Crystal  Functional  Remark  Schottky barrier Φ$_n$ [eV]  Schottky barrier Φ$_p$ [eV]
CsCl-type ErMg(110)/CrVO4-type InVO$_4$(011) contact  r2SCAN+rVV10 with HSE06 band edges  this method failed a lab check: a barrier's change between two metals on one substrate; 4f levels left out  0.91  3.74
film of V$_3$Pt on ZnO(0001)  r2SCAN with HSE06 band edges  this method failed its lab check  -0.96  3.46